Task: estimate the PET-OMat-S (machine-learned potential) result for FeCo9Zn2 [P4/mmm, #123].
Answer: shear modulus (Hill average) 65.79 GPa, Young's modulus (Hill average) 173.6 GPa, elastic constant C11 209.2 GPa, elastic constant C12 135.3 GPa, elastic constant C13 138.0 GPa and elastic constant C33 203.5 GPa

Q: What does PET-MAD-S 1.6 (machine-learned potential) give for MgZnLa2Al2 [Immm, #71]?
A: The shear modulus (Hill average) is 28.17 GPa, the Young's modulus (Hill average) is 71.28 GPa, the Poisson's ratio (Hill average) is 0.265, the longitudinal speed of sound in a polycrystal is 4.329 km/s, the transverse speed of sound in a polycrystal is 2.446 km/s and the elastic Debye temperature is 277.8 K.

Task: estimate the PET-OMAD-S (machine-learned potential) result for Cs2GeI4 [I4/mmm, #139].
Answer: shear modulus (Hill average) 5.90 GPa, Young's modulus (Hill average) 15.46 GPa, elastic constant C11 34.82 GPa, elastic constant C12 3.39 GPa, elastic constant C13 5.32 GPa and elastic constant C33 25.99 GPa

Task: estimate the SevenNet-l3i5 (machine-learned potential) result for InAl4P4N [Imm2, #44].
Answer: shear modulus (Hill average) 39.79 GPa, Young's modulus (Hill average) 104.1 GPa, Poisson's ratio (Hill average) 0.308, Vickers hardness (empirical estimate) 6.009 GPa, longitudinal speed of sound in a polycrystal 6.813 km/s and transverse speed of sound in a polycrystal 3.590 km/s